DFT results

[DFT-PBEsol] Mg2Zn2Al, (100) film, about 13 Å thick (on the ordered crystal's own axes), with Pb for the outermost Mg: E_vac − EF = 4.04 eV